Simulation summary

amorphous GaZnO_x (Ga/Zn = 1/1), Zn atom (bonded to 5 O; 3.46 Å from the defect) at an O vacancy holding one H (charge -1; as H on metal; the missing O was bonded to 2 Ga and 1 Zn; nearest metals Zn at 1.7 Å, Ga at 1.7 Å, Ga at 2.1 Å, Zn at 3.4 Å and Ga at 3.5 Å) / LAK on r2SCAN geometries (remark: such values missed their lab check; a learned potential made the glass; metals trap two of the electrons) / quadrupole coupling C_Q of ⁶⁷Zn 19.2 MHz